Computed values

| formula | space group | system | theory | remark | result |
|---|---|---|---|---|---|
| magnesium difluoride (MgF₂) | No. 136 | rutile-type, [110] uniaxial tension, all other stress components relaxed | r2SCAN meta-GGA | past the first instability in r2SCAN | min. Mg-F distance at max. stress (neighbors defined at zero strain) 1.95 Å; d_max(Mg–F) at peak stress over pairs that are neighbors at zero strain 2.37 Å |
| monoclinic hafnium(IV) oxide | - | C_O-La_Hf complex, charge -2, spin 1/2, on the O site with 4 Hf at a mean 2.20 Å, about C1 symmetry, nucleus: O with 4 Hf at 2.09 to 2.34 Å, 2.65 Å from the atom with the most spin | PBEsol on HSE06 geometries | - | ¹⁷O isotropic hyperfine coupling constant -17.5 MHz; anisotropic ¹⁷O hyperfine coupling constant b (A∥ = a + 2b) -5.18 MHz; net spin within the atom's Voronoi cell 0.037 electrons |